First-principles data

r²SCAN+U gives CoNi16O32Si7 (space group P-43m) (remark: the magnetic order is undecided) a largest atomic moment of 2.89 μB, a magnetisation of 0.24 T and a lead of parallel spins over the best other order of -67 meV per magnetic atom.